[DFT-r2SCAN] β-Si3N4 [P6_3/m], pair made of a missing N atom and an interstitial H atom, charge +2, on the N site with 3 Si at 1.73 Å, atom: N with 3 Si at 1.66 to 1.77 Å, 2.8 Å from the defect: Bader charge of N (ground state) = -2.29 e, change in the Bader charge of N (from the perfect crystal) = 0.02 e